[DFT-PBEsol] V10SrO15 (#64), +3% [010] uniaxial strain: largest spin moment on one atom = 1.175 μB, energy relative to the unstrained cell = 6.035 meV/atom, uniaxial stress, positive in tension = 5.769 GPa
[DFT-HSE06] VWTa2Se8 (#156): largest spin moment on one atom = 1.341 μB
[HISS] Mn3Co (#129) (remark: doubtful): largest spin moment on one atom = 3.786 μB
[DFT-r2SCAN] RuCa4O6 (#167), -0.8% [0001] uniaxial strain: largest spin moment on one atom = 1.488 μB, energy relative to the unstrained cell = 0.657 meV/atom, uniaxial stress, positive in tension = -1.933 GPa
[PBEsol+SOC] C12H11Cl3CoN6 (#2): largest spin moment on one atom = 2.407 μB, largest orbital moment on one atom, in size = 0.165 μB
[DFT-HSE06] BiCu2CeO2Se2 (#99): largest spin moment on one atom = 0.916 μB
[AM05] Rb2LiCrI6 (P-3m1), -2.25% biaxial strain in the (0001) plane, other dimensions held: largest spin moment on one atom = 2.976 μB
[DFT-r2SCAN] Ni2GeO4 (Fd-3m), at 7.5 GPa: largest spin moment on one atom = 1.651 μB, median energy of the optical transitions = 8.105 eV; vs measured: Ni2GeO4 (cubic, Fd-3m) at ambient pressure: ordered moment 2.2 μB (for Ni, 4.2 K)
[HSEsol] CrMnSb2O8 (Cmmm): largest spin moment on one atom = 3.763 μB
[r²SCAN+D3(BJ)] NbHf2TiO8 (#21): largest spin moment on one atom = 0.664 μB
[DFT-HSE06] V2TaHfO6 (#146), at 5 GPa: largest spin moment on one atom = 2.476 μB
[DFT-HSE06] NiNaBaF6 (#5), fixed BaCuNiF6 cell: largest spin moment on one atom = 0.862 μB
[rev-vdW-DF2] Cr2Se2ClI (#25), biaxially strained by +3% in the (001) plane, cell otherwise fixed: largest spin moment on one atom = 3.033 μB, energy relative to the unstrained cell = 15.92 meV/atom, mean in-plane stress, positive in tension = 3.393 GPa
[DFT-PBEsol] VMnNaF6 (#149): largest spin moment on one atom = 4.425 μB
[DFT-HSE06] PuPd2Si2 (I4/mmm), +2.4% biaxial strain in the (110) plane, other dimensions held (remark: doubtful: the result may have an error that comes from the set-up or the analysis): largest spin moment on one atom = 4.859 μB
[PBEsol+U+SOC] MnCu2SiSSe3 (#8): largest spin moment on one atom = 4.537 μB, largest orbital moment on one atom, in size = 0.002 μB